First-principles data

| crystal | space group | method | formation energy [eV per atom] |
|---|---|---|---|
| In4Te2SeS | R3m | r2SCAN+D3(BJ) | -0.5 |